Crystal, Space group, System, Theory, Remark, Effective mass of electrons [m_0]
GaNbO4, P2/c, -, r2SCAN, -, 1.08
yttrium disulfide (YS2), Immm, -, r2SCAN-L, doubtful, 0.61
chalcopyrite zinc tin diphosphide, -, -, r2SCAN, -, 0.10
MgYCuP2, P3m1, -, MS-B86bl, -, 0.42
rhombohedral perovskite potassium metaniobate, -, -, PBEsol, doubtful: two programs disagree under PBEsol, 0.65
Pb1 S6 Sn1 Th2, Pm, "(1,1) superlattice", PBEsol, -, 1.17
Ag1 H4 Li3 S4, P2, -, HSE06, -, 0.44
K2ScInO4, P-3m1, 1 + 1 superlattice, mBJ, -, 0.65